Simulation summary

1. cobalt disilicide (space group No. 225), randomly distributed Si vacancies, c = 12.1/100 per lattice site, or 18% relative to Si sites only: DFT-PBEsol (remark: the lattice partly rebuilt itself on relaxing; a cell changed shape, which a film might not allow; not fully relaxed) crystal density 5.22 g/cm^3, relative volume difference from the pristine crystal with the same number of sites (uncertain by 0.5 percentage points or more) -11.1 %
2. PtS2 monolayer on a polar α-In2Se3 monolayer, 2×2 PtS2 on the tetrahedral side of a √3×√3 polar layer strained to match, 30° twist, P toward PtS2: HSE06 on r2SCAN+rVV10 geometries (remark: not checked against measurements) valence band maximum relative to the vacuum above (at 0.47 of the way from Γ to K in the supercell's folded zone) -5.687 eV, layer-resolved VBM weight (layer 1, numbered bottom to top) 100 %, layer-resolved VBM weight (layer 2, numbered bottom to top) 0.00 %, conduction band minimum relative to the vacuum above (at 0.92 of the way from Γ to M in the supercell's folded zone) -4.368 eV, wavefunction weight on layer 1 from the bottom at the conduction band edge Ec 2 %, wavefunction weight on layer 2 from the bottom at the conduction band edge Ec 98 %